First-principles data

At the harmonic transition-state theory on RPBE//rev-vdW-DF2 level, *CH3OH → *CH2OH + *H on CH2CHCHCH2*-precovered Ru(0001), 2.0 CH2CHCHCH2* nm⁻² (1.02 nm² cell) (remark: any barrier to entering the layer is left out) shows a common logarithm of the reaction probability per surface collision from the gas phase at 300 °C, layer blocking not included of -12.6.